r2SCAN+rVV10 run on free-standing (001) slab of tetragonal (P42/nmc) HfO2 with 6 cation layers, planes indexed in a 3.6 × 3.6 × 5.2 Å lattice, strained by +1.5% along both in-plane axes, bare surfaces (remark: not checked against measurements; it may have no barrier to the lower form; only metastable) finished: cation interlayer distance d_1,2, counted from the surface and averaged over the two sides of the slab = 2.731 angstrom, cation interlayer distance d_2,3, counted from the surface and averaged over the two sides of the slab = 2.564 angstrom, cation interlayer distance d_3,4, counted from the surface and averaged over the two sides of the slab = 2.598 angstrom